DFT results

## tantalum mononitride (TaN) (space group P-62m), brittle cleavage parallel to the (0001) crystallographic plane, ε-phase structure, a cut that shares one atomic plane's atoms between the two sides, with N outermost on one side and Ta and N on the other
r2SCAN meta-GGA results
longitudinal stiffness coefficient C_nnnn along the plane normal n: 695 GPa